Computed values

crystal	space group	method	remark	result	observed
monoclinic N3WY	Pm	B1WC	-	calculated band gap 1.92 eV	-
TaW2S4	C2/m	GGA-PBEsol	-	bulk modulus 147 GPa	-
rhombohedral F6RhSr	R-3	SevenNet-l3i5 (machine-learned potential)	-	elastic constant C44 21.85 GPa; Poisson's ratio (Hill average) 0.197; longitudinal speed of sound in a polycrystal 2.804 km/s; transverse speed of sound in a polycrystal 1.722 km/s; elastic Debye temperature 221.2 K	-
orthorhombic AlGa3P2Sb2	Cmm2	r²SCAN	-	bulk modulus 67 GPa	-
rock-salt SnTe	Fm-3m	RPA@r2SCAN	doubtful: it includes the strain energy of another functional's geometry	formation energy -0.26 eV per atom	formation enthalpy -60.7 kJ/mol, or -0.315 eV/atom (298 K)
FeAuBi3	P21/m	GGA-PBEsol	-	spin polarisation near the Fermi level -20.57 %; shear modulus (Hill average) 21.13 GPa; Young's modulus (Hill average) 57.07 GPa; largest spin moment on one atom 1.987 μB; Poisson's ratio (Hill average) 0.350; longitudinal speed of sound in a polycrystal 2.752 km/s	-
cubic CuMg2Ni	Fm-3m	r²SCAN	-	bulk modulus 88 GPa	-
KScTe2	R-3m	WC+SOC	-	hole mass (harmonic mean over directions) 0.224 m_e	-
orthorhombic HgMg3Se4	Cmmm	HSE	-	calculated smallest direct gap 0.450 eV	-
Sn5Si2C	P3m1	r²SCAN	-	volume 26.2 Å³ per atom	-
orthorhombic Co4Ge3Li3Ni2	Imm2	HISS	-	density of states within about 0.4 eV of the Fermi level 0.152 states/eV per atom; energy of mixing from LiCo2Ge and LiNi2Ge in the Fm-3m structure -21.86 meV/atom	-
Cd3Zn2SSe4	R3m	SevenNet-l3i5 (machine-learned potential)	-	volume 26.6 Å³ per atom	-